{"formula": "4H-carborundum", "sg": "P63mc", "case": "germanium–vacancy defect pair (Ge_Si–V_C), 4H polytype, charge +1, spin 1/2, on the hexagonal site of Si and the quasi-cubic site of C, about Cs symmetry, nucleus: Si with 4 C at 1.87 to 1.88 Å, 3.07 Å from the atom with the most spin", "xc": "PBEsol on HSE06 geometries", "remark": "the isotropic part lacks core polarization", "²⁹Si isotropic hyperfine coupling constant [MHz]": -12.3, "axial spin-dipolar term b of the ²⁹Si A-tensor (A∥ = a_iso + 2b) [MHz]": -1.41}
{"formula": "titanium monoaluminide", "sg": "P4/mmm", "case": "disorder due to antisite defects, long-range order parameter S = 0.90, with 1 fully ordered and 0 fully disordered", "xc": "DFT-PBEsol", "closest Al···Al contact [Å]": 2.75, "minimum Al–Ti nearest-neighbor distance [Å]": 2.70, "closest Ti···Ti contact [Å]": 2.74}
{"formula": "non-crystalline Al2O3 with 7.2 surface OH groups per square nanometer", "case": "reaction C5H15N2Si* + H* → CH4 + C4H12N2Si* at a full inhibitor layer of tris(dimethylamino)(methyl)silane (bound by SiMe(NMe2)3 + H* → SiC5H15N2* + C2H7N; 1.8 per nm²), lateral cell area: 1.11 nm²", "xc": "transition-state theory on optB88-vdW//r2SCAN+rVV10", "remark": "r2SCAN+rVV10 missed its lab check on layers' densities and losses; one patch of a glass that a learned potential made; the slab has a lower form; with estimated vibrations", "log10 of the forward reaction rate constant in s⁻¹, T = 250 °C": -0.7}
{"formula": "nickel monoaluminide", "sg": "Pm-3m", "case": "ruthenium-on-nickel substitution (Ru_Ni)", "xc": "DFT-r2SCAN", "defect relaxation volume (216-site supercell) [Å³]": 3.8, "minimum interatomic distance between the defect atom and Al [Å]": 2.51, "Bader charge of the Ru defect atom [e]": -3.14}
{"formula": "Mg at the Σ5 (210)[001] symmetric tilt grain boundary of Rh (fcc)", "case": "substitutional solute on the Rh site, 3.1 atoms nm⁻²", "xc": "LAK + Landauer transport", "remark": "the same calculation in r2SCAN missed its lab check on pure metals' clean boundaries; may not be converged", "excess specific resistance relative to the clean boundary [fΩ m²]": 0.158, "area-specific resistance [fΩ m²]": 0.460, "average probability of electron reflection [%]": 52.2, "specific Landauer conductance (per unit area) [×10¹⁵ S/m²]": 1.134}
{"formula": "elementary step SiCl(CH3)2* + * → SiClCH3* + CH3* on Ni(111)", "xc": "RPBE//rev-vdW-DF2", "remark": "not checked against measurements", "surface reaction energy ΔE, each adsorbate in its own cell [eV]": 0.17}
{"formula": "Cu(111) + 18.2 Cl/nm² (adsorbed on the bare surface)", "case": "lateral cell area of 0.66 nm²", "xc": "RPBE//r2SCAN+rVV10", "remark": "a rebuilt layer, which a real surface needn't reach; r2SCAN+rVV10 missed its lab check on level shifts; r2SCAN+rVV10's magnetism here may be an artefact", "WF [eV]": 5.68, "work function change relative to the unmodified surface [eV]": 1.02}
{"formula": "the gas-phase reaction In(NMe2)(OH)2 → In(NMe2)(OH) + OH", "xc": "a collision-limit estimate on CCSD(T)//PBE0-D3(BJ)", "remark": "not checked against measurements; the program warned about an electronic state", "log10 of an upper bound on the high-pressure rate constant in s⁻¹ at 200 °C": -20.8, "log10 of an upper bound on the high-pressure rate constant in s⁻¹ at 300 °C": -14.0, "log10 of an upper bound on the high-pressure rate constant in s⁻¹ at 400 °C": -9.2}
{"formula": "gas-phase dissociation AlH2(NMe3) → AlH(NMe3) + H", "xc": "PBE0-D3(BJ)//ωB97X-D3(BJ)", "remark": "not checked against measurements", "BDE at 0 K [eV]": 2.55}
{"formula": "hafnium(IV) oxide", "sg": "P21/c", "case": "baddeleyite form with β = 100° and a < b < c, compressive strain applied along [001], remaining strain components free to relax", "xc": "DFT-r2SCAN", "remark": "on a k-mesh that may miss the band edges", "calculated bandgap under a compressive strain of 0% [eV]": 4.55, "calculated bandgap under a compressive strain of 0.8% [eV]": 4.57, "calculated bandgap under a compressive strain of 2% [eV]": 4.66, "calculated bandgap under a compressive strain of 4% [eV]": 4.88, "calculated bandgap under a compressive strain of 6% [eV]": 5.04, "calculated bandgap under a compressive strain of 8% [eV]": 4.89}
{"formula": "amorphous In-Ga mixed oxide with a molar In-to-Ga ratio of 1:5", "case": "Ga atom (bonded to 4 O; to 5 O without the defect; 2.17 Å from the defect) at an O vacancy (charge 0; the missing O was bonded to 3 Ga; nearest metals Ga at 1.5 Å, Ga at 1.6 Å, Ga at 2.2 Å, Ga at 3.5 Å and Ga at 3.9 Å)", "xc": "LAK on r2SCAN geometries", "remark": "such values missed their lab check; a learned potential made the glass", "C_Q (e²qQ/h) of ⁷¹Ga [MHz]": -12.9}
{"formula": "polar orthorhombic ZrO2 whose cation sites are 6.25% La and 6.25% Al, with 3.12% of the O sites vacant to compensate", "case": "fully relaxed, one Zr28La2Al2O62 special quasirandom structure (SQS), single-domain, x_1 along the long axis and x_3 along P, with P referenced to fluorite", "xc": "r2SCAN+rVV10", "remark": "not checked against measurements; the polar phase is strongly distorted", "piezoelectric stress constant e33 [C/m²]": -1.59, "piezoelectric stress constant e31 [C/m²]": 0.27, "piezoelectric stress constant e32 [C/m²]": -2.31, "piezoelectric stress constant e15 [C/m²]": 0.10, "piezoelectric stress constant e24 [C/m²]": 1.12}
{"formula": "amorphous Si36N22C28H54 (SiCN:H, [H] = 39 at.%)", "case": "reaction Si-CH3 + HF → Si-F + CH4 of one molecule with one Si-CH3 bond, single typical site: bond length 1.86 Å, Si under attack with 3 N and 1 C neighbors, departing C with 3 H and 1 Si neighbors and angles to the bond of 109°, 112° and 113°", "xc": "r2SCAN on r2SCAN+rVV10 geometries", "remark": "not checked against measurements; the glass is a bond-switching model", "energy of the molecular precursor state relative to the gas-phase molecule plus the empty glass [eV]": -0.37}
{"formula": "SiHOH_ads → SiOH_ads + H_ads on silicon-terminated tetragonal MoSi2(112)", "xc": "rev-vdW-DF2", "TS Si···H distance (bond cleavage) [Å]": 1.56, "absolute value of the transition-state imaginary frequency, frozen slab [cm⁻¹]": 69, "Bader charge on the adsorbate in the transition state (net) [e]": -0.10, "zero-point energy correction to the forward activation energy [eV]": -0.04}
{"formula": "cation-deficient rocksalt GaN with 18.8% Si and 6.25% compensating vacancies on the cation sublattice", "case": "fully relaxed Ga36Si9N48 supercell, one special quasi-random structure", "xc": "r2SCAN+rVV10", "average volume per cation [Å³]": 18.02}
{"formula": "SiO2/Si(001) (model 3)", "case": "Si dangling bond (backed by three Si, a centre of the Pb family) with added Cl (charge 0; 0.2 Å into the Si from the interface; nearest its centre are Si at 1.0 Å, Cl at 1.0 Å and Si at 2.7 Å) in a stack", "xc": "PBEsol on HSE06 geometries", "remark": "atoms' shifts narrowly missed their lab check; one small model of the interface", "defect-induced initial-state Si 2p CLS of a single atom at 1.0 Å from the centre of the defect [eV]": 0.68, "defect-induced initial-state Si 2p CLS of a single atom at 2.7 Å from the centre of the defect [eV]": -0.06, "defect-induced Si 2p core-level binding energy shift (initial-state approximation, mean of 2 atoms at 2.9 Å from the defect centre) [eV]": 0.03, "defect-induced initial-state O 1s CLS of a single atom at 3.1 Å from the centre of the defect [eV]": 0.00, "defect-induced initial-state O 1s CLS of a single atom at 3.4 Å from the centre of the defect [eV]": -0.02, "defect-induced initial-state O 1s CLS of a single atom at 3.5 Å from the centre of the defect [eV]": 0.00}